Simulation summary

amorphous InGaZnO4 (cooled at 3 K/ps), In atom (neighbours O at 2.05, 2.13, 2.14, 2.20, 2.24 and 2.64 Å; nearest metal Ga at 2.82 Å; 4.5 Å from the defect) at an O vacancy (charge +1; the missing O was bonded to 1 Ga and 2 Zn; nearest metals Ga at 1.5 Å, Zn at 2.0 Å, Zn at 2.0 Å, Ga at 2.9 Å and Ga at 3.0 Å) by r²SCAN (remark: not checked against measurements; a learned potential made the glass; this method's Ga and In couplings were 30 to 70% too small in two measured radicals; the isotropic part lacks core polarization; this form is never the stable one in HSE06) → isotropic hyperfine constant A_iso of ¹¹⁵In 70.6 MHz, smallest-magnitude eigenvalue of the In-115 hyperfine matrix 68.7 MHz, ¹¹⁵In A-tensor principal value (middle by absolute value) 68.8 MHz, largest-magnitude principal value of the ¹¹⁵In hyperfine tensor 74.3 MHz